crystal, symmetry, system, theory, net spin moment [μ_B/atom]
Ga1 Ge3 Mn4, No. 146, -, OFR2, 1.16
Co1 Fe1 Pd6, No. 123, at 7.5 GPa, DFT (r2SCAN), 0.95